(101) surface of α-cristobalite SiO2 with a single-silanol density of 4.9 nm⁻², surface O atom (bonded to Si, and to Hf of the adsorbate; 0.2 Å above the adsorbate-free surface's top heavy atom) beside the adsorbed product of the step O-Hf(MeCp)2(OMe)* + H2S → O-Hf(MeCp)2(SH)* + MeOH (earlier: Hf(MeCp)2Me(OMe) binds at O-H and loses Me as CH4), coverage 0.61 per nm² by r2SCAN ΔSCF on r2SCAN+rVV10 geometries (remark: its lab check passed, but had no case like this; the product may have lower forms) -> O 1s BE (vs. E_vac of the adsorbate-free surface, one-point calibration to experiment) 536.39 eV, O 1s BE shift from the substrate signal -1.58 eV, initial-state component of the O 1s binding energy shift with respect to the substrate line -0.76 eV, ΔBE_final(O 1s) vs. substrate peak -0.82 eV
hydroxylated monoclinic HfO2(001) surface (7.6 bridging OH/nm²), surface O atom (bonded to H and 2 Hf, and to Hf of the adsorbate; 0.2 Å above the adsorbate-free surface's top heavy atom) beside the adsorbed product of the step O-Hf(NEtMe)3* + H2O → O-Hf(NEtMe)2(OH)* + HNEtMe (earlier: Hf(NEtMe)4 binds at O-H and loses NEtMe as HNEtMe), coverage 0.95 per nm² by PBEsol ΔSCF on r2SCAN+rVV10 geometries (remark: its lab check passed, but had no case like this; the product may have lower forms) -> O 1s BE (vs. E_vac of the adsorbate-free surface, one-point calibration to experiment) 537.30 eV, O 1s BE shift from the substrate signal 1.89 eV
OH/H-terminated Si(100)-(2×1) (one of each per dimer, all OH on the same side of the dimer row), surface O atom (bonded to 2 H and Si; donating an H bond to O; level with the adsorbate-free surface's top heavy atom) beside reacted HBr (split into Br (with no bond to the surface) and H (on O)), coverage 0.85 per nm² by r2SCAN ΔSCF on r2SCAN+rVV10 geometries (remark: its lab check passed, but had no case like this; other products may be lower) -> O 1s BE (vs. E_vac of the adsorbate-free surface, one-point calibration to experiment) 538.23 eV
am-Al2O3 with a surface OH concentration of 7.2 per nm², surface O atom (bonded to H and 2 Al; donating an H bond to O; 2.5 Å below the adsorbate-free surface's top heavy atom) beside the adsorbed product of the step O-H* + HfCl4 → O-HfCl3* + HCl, coverage 0.90 per nm² by HSE06 ΔSCF on r2SCAN+rVV10 geometries (remark: its lab check passed, but had no case like this; one small patch, and a learned potential made the glass; the surface is metastable, as it has a lower form; the product may have lower forms) -> O 1s BE (vs. E_vac of the adsorbate-free surface, one-point calibration to experiment) 537.92 eV, O 1s BE shift from the substrate signal 1.93 eV
Ru(0001) surface with a 1/4 ML p(2×2) oxygen adlayer in hcp hollow sites, surface O atom (bonded to Ru, and to B of the adsorbate; 0.9 Å above the adsorbate-free surface's top heavy atom) beside reacted BH3 (split into BH2 (on O and Ru) and H (on Ru)), coverage 0.99 per nm² by r2SCAN ΔSCF on r2SCAN+rVV10 geometries (remark: its lab check passed, but had no case like this; other products may be lower) -> O 1s binding energy (referenced to the Fermi level, calibrated to one measured line) 529.37 eV
bare amorphous InGaZnO4, surface O atom (bonded to Ga, Zn and In; 2.0 Å below the surface's top heavy atom) by HSE06 ΔSCF on r2SCAN+rVV10 geometries (remark: its lab check passed, but had no case like this; one small patch, and a learned potential made the glass) -> vacuum-referenced O 1s core-level binding energy calibrated against one experimental peak 536.05 eV, O 1s BE shift from the substrate signal 0.01 eV
amorphous HfO2 between Ti3AlC(001) electrodes, O atom (bonded to 1 Al at 1.85 Å and 3 Hf at 2.04 to 2.76 Å; 1.8 Å into the amorphous HfO2 from the electrode's outer plane) in a stack by LAK ΔSCF on r2SCAN geometries (remark: atoms' shifts narrowly missed their lab check; one small model of the interface; the stack's own moments are left out; the oxide's binding energies are probably too high) -> O 1s binding energy relative to the Fermi level, calibrated to one measured line 530.75 eV
(0001) face of beta-Si3N4 bearing 6.0 NH2 and 6.0 NH species per square nanometre, O atom (in CO; bonded to C; accepting an H bond from N) of reacted CO (turned into CH2NO (with NH2 from the slab, on Si)), coverage 0.67 per nm² by r2SCAN ΔSCF on r2SCAN+rVV10 geometries (remark: its lab check passed, but had no case like this; other products may be lower; less sure, as electrons probably drifted into a level that the hole pulls down) -> O 1s BE (vs. E_vac of the adsorbate-free surface, one-point calibration to experiment) 534.83 eV